Calculated properties

Al₃PbTe₄ in P3̄m1, element: Te / r2SCAN, with a core hole / site-averaged tellurium 3d5/2 XPS binding energy calculated with a core hole 573.48 eV / maximum Te 3d5/2 BE difference between sites 1.67 eV
ZnBiRbTe₃ in Cmcm / r2SCAN, with a core hole / site-averaged tellurium 3d5/2 XPS binding energy calculated with a core hole 571.80 eV / maximum Te 3d5/2 BE difference between sites 0.46 eV